HSE predicts that C₆H₁₆Cl₂N₂ (P2₁/c) has a computed energy band gap of 7.02 eV.

HSE predicts that Rb2NpF6 (Cmcm) has a computed energy band gap of 3.97 eV.

HSE predicts that Cs2 O7 P2 Sr1 (C2/c) has a computed energy band gap of 6.74 eV.

HSE gives PbCl2-type barium iodide a computed energy band gap of 4.19 eV.

HSE predicts that K2 Mo1 O1 S3 (Pnma) has a computed energy band gap of 2.45 eV.

HSE predicts that C₁₂H₈CuIN₄ (P1̄) has a computed energy band gap of 2.33 eV.

HSE predicts that Pa1 Rb3 Se8 (I4̄2m) has a computed energy band gap of 2.21 eV.

HSE gives Cl1 Te1 Tl3 (C2/m) a computed energy band gap of 1.39 eV.